tetragonal Sr2AuZn3Ge4 (P-4m2)
functional: r²SCAN
average QTAIM atomic volume of Sr: 18.8 Å³
average QTAIM atomic volume of Au: 24.9 Å³
average QTAIM atomic volume of Zn: 16.7 Å³
average QTAIM atomic volume of Ge: 23.1 Å³

monoclinic La2Y3Pt4 (P2_1/c)
functional: r²SCAN
average QTAIM atomic volume of La: 23.3 Å³
average QTAIM atomic volume of Y: 15.7 Å³
average QTAIM atomic volume of Pt: 31.9 Å³

tetragonal AgGaGeSe4 (I-4)
functional: r2SCAN+rVV10
Pugh's ratio B/G: 2.02
vl: 3.48 km/s
transverse sound velocity: 1.90 km/s
average sound velocity: 2.12 km/s
ΘD: 216 K
minimum lattice thermal conductivity κ_min: 0.48 W/(m·K)

triclinic C14H13N2O6V (P-1)
functional: r2SCAN+rVV10
energy separation between the two highest valence bands: 0.03 eV